DFT results

Crystal; Symmetry; System; Method; Remark; Result
tetragonal Cu₂AlGaS₄; I4̄; -; r²SCAN+D4; -; "frequency of the lowest Γ-point optical mode (negative values denote imaginary frequencies) 83.15 cm^-1; average high-frequency dielectric constant 6.662; orientationally averaged refractive index in the long-wavelength limit 2.581"
tetragonal Hf₂Si₂SeS; P4mm; +1.5% uniaxial strain along [001]; MACE-MPA-0 (machine-learned potential); -; frequency of the lowest Γ-point optical mode (negative values denote imaginary frequencies) 90.55 cm^-1
hcp hafnium metal; P6₃/mmc; -1.5% biaxial strain in the (10-10) plane; PET-OMAD-S (machine-learned potential); -; frequency of the lowest Γ-point optical mode (negative values denote imaginary frequencies) 57.50 cm^-1
BN (boron nitride); -; 2D form, +2.4% uniaxial strain along a shortest lattice vector, other dimensions held; non-SCC DFTB+LJ (tight binding); -; frequency of the lowest Γ-point optical mode (negative values denote imaginary frequencies) 709.5 cm^-1
rhombohedral CdSnO₃ (cadmium metastannate); R32; -; MACE-MPA-0 (machine-learned potential); -; frequency of the lowest Γ-point optical mode (negative values denote imaginary frequencies) 75.02 cm^-1
SnSi5; P3m1; +2.4% shear strain between [0001] and [11-20]; PBEsol; -; frequency of the lowest Γ-point optical mode (negative values denote imaginary frequencies) 64.52 cm^-1
tetragonal PtCuAl₄; P4/mmm; -; PBE; -; frequency of the lowest Γ-point optical mode (negative values denote imaginary frequencies) 72.32 cm^-1
rhombohedral BaCaTi₂O₆; R3m; -; rigid-ion Morse (force field); doubtful; frequency of the lowest Γ-point optical mode (negative values denote imaginary frequencies) 45.37 cm^-1